DFT results

At the DFT (LDA) level, I (I4/mmm) shows a N(E) within ~0.2 eV of EF of 0.469 states/eV per atom. At the DFT-r2SCAN level, CrRh4RuAl2 (P4/mmm, tetragonal) shows a N(E) within ~0.2 eV of EF of 0.569 states/eV per atom, a degree of spin polarisation around EF of -23.55 % and a maximum local spin moment of 2.694 μ_B.